{"formula": "Ge–O bond cleavage in Ge(OH)3-OGe(OH)3 (a cluster model of GeO2) by HF in aqueous solution", "case": "1 further explicit water, etchant at 1 mol/L, associative path", "xc": "PBE0-D3(BJ)/SMD//B3LYP-D4", "remark": "this method missed its lab check", "ΔG_TS4 relative to the sum of the isolated reactants (Ge-O scission, T = 25 °C) [kJ/mol]": 22.3, "relative free energy of the product complex (PC) at 25 °C, with the sum of the isolated reactants set to zero [kJ/mol]": 10.8}
{"formula": "rutile TiO2", "sg": "P42/mnm", "case": "Ni on Ti's site", "xc": "DD-RSH-CAM", "remark": "this charge state isn't settled", "shortest Ni–O separation, defect charge +2 [Å]": 1.89, "nickel displacement from the lattice site in the +2 charge state [Å]": 0.32, "shortest Ni–O separation, defect charge +1 [Å]": 1.90, "nickel displacement from the lattice site in the +1 charge state [Å]": 0.30}
{"formula": "HCl* on Si-terminated PtSi(011) (b < a < c) at a preadsorbed Cl coverage of 6.3 nm⁻²", "case": "1.58 nm² cell", "xc": "r2SCAN+rVV10//rev-vdW-DF2", "remark": "the same calculation in rev-vdW-DF2 missed its lab check on clean surfaces", "E_ads (negative if bound) [eV]": -0.17, "ΔE_ads relative to the clean surface (positive = weaker adsorption) [eV]": 0.10}
{"formula": "SiCl adsorbed on the Rh(100) surface", "xc": "rev-vdW-DF2", "remark": "this method missed its lab check", "formation energy relative to SiH4(g), HCl(g) and H2(g) [eV]": -3.57}
{"formula": "tetragonal SrTiO3", "case": "osmium-for-titanium substitution (Os_Ti), charge -1, spin 1/2, about C4h symmetry, nucleus: Ti with 6 O at 1.85 to 2.02 Å, 3.87 Å from the atom with the most spin, mean of 2 alike", "xc": "HSE06 hybrid DFT", "remark": "hardly checked against measurements for such a metal; some of the distortion may be the host's own", "⁴⁷Ti principal hyperfine coupling constant (smallest in magnitude) [MHz]": -0.28, "intermediate-magnitude principal value of the ⁴⁷Ti hyperfine tensor [MHz]": -0.75, "⁴⁷Ti principal hyperfine coupling constant (largest in magnitude) [MHz]": -0.75, "core-polarization contribution to the ⁴⁷Ti isotropic hyperfine coupling [MHz]": -1.31}
{"formula": "monoclinic Ga2O3", "case": "magnesium–chlorine defect pair (Mg_Ga–Cl_O), charge +1, spin 1/2, on the O site with 3 Ga at a mean 1.91 Å and the Ga site with 6 O at a mean 2.00 Å, about C1 symmetry, nucleus: Ga with 6 O at 1.93 to 2.09 Å, 2.09 Å from the atom with the most spin", "xc": "PBEsol on HSE06 geometries", "remark": "the isotropic part lacks core polarization", "⁶⁹Ga isotropic hyperfine coupling [MHz]": -41.3, "anisotropic part (A∥ − a_iso)/2 of the ⁶⁹Ga hyperfine interaction [MHz]": -0.45}
{"formula": "HCOOH* → HCOO* + H* on Ru(0001) already carrying 5.9 × 10¹⁴ CO/cm²", "case": "1.02 nm² cell", "xc": "RPBE//rev-vdW-DF2", "remark": "any barrier to entering the layer is left out", "ETS − E(gas-phase reactant) [eV]": 0.51}
{"formula": "wurtzite ZnO with Ce on 4.17% of the cation sites and compensating vacancies on 4.17% of the cation sites", "case": "stress-free, one quasi-random Zn44Ce2O48 cell, uniform polarization reversal through the layered hexagonal structure", "xc": "r2SCAN meta-GGA", "remark": "the same calculation in r2SCAN+rVV10 missed its lab check; includes an atom's hop to another site; real films switch at far lower fields", "forward-switching intrinsic Ec, from the steepest gradient of the energy–polarization path [MV/cm]": 18.3, "backward intrinsic coercive field (maximum-slope estimate from the switching path) [MV/cm]": 17.9}
{"formula": "CH3N* → CH2N* + H* on Al/Cu-terminated η2-CuAl(001) (axes b < c < a)", "xc": "harmonic transition-state theory on RPBE//rev-vdW-DF2", "decadic logarithm of the forward rate coefficient in s⁻¹ at 200 °C": 8.8, "decadic logarithm of the forward rate coefficient in s⁻¹ at 300 °C": 9.4, "decadic logarithm of the forward rate coefficient in s⁻¹ at 400 °C": 9.9, "300 °C reverse rate constant per site at unit coverages, log10(k/s⁻¹)": 10.0}
{"formula": "4H-SiC", "sg": "P63mc", "case": "Si on C's site next to a vacancy of C, on the hexagonal site of C and the quasi-cubic site of C, net spin 1 μB at charge +1 and 0 μB at charge 0, in a metastable form at charge +1", "xc": "HISS", "generalised configuration coordinate offset ΔQ between the +1 and 0 charge states [amu^½ Å]": 1.96, "largest single-atom relaxation between charge states +1 and 0 [Å]": 0.22}
{"formula": "association complex formed by BHCl2 and AlH3 in the gas phase before they exchange ligands to yield BH2Cl and AlH2Cl", "case": "singlet", "xc": "ωB97X-D3(BJ)", "Al–Cl distance (bond formed in the reaction) [Å]": 3.47, "Al-Cl MBO (bond formed on reaction)": 0.03}
{"formula": "aqueous reaction HOCl + H16OSi10 (SMILES O[SiH]1[SiH]2[SiH2][SiH]3[SiH2][SiH]([SiH2]2)[SiH2][SiH]1[SiH2]3) → HCl + H16O2Si10 (SMILES O[Si]1(O)[SiH]2[SiH2][SiH]3[SiH2][SiH]([SiH2]2)[SiH2][SiH]1[SiH2]3)", "case": "undissociated molecules at 1 mol/L in pure water, no explicit solvent", "xc": "DLPNO-CCSD(T)/CBS//B3LYP-D4 plus ωB97M-V/SMD solvation", "remark": "checked against only a few measurements", "ΔrG(25 °C) [kJ/mol]": -351.3}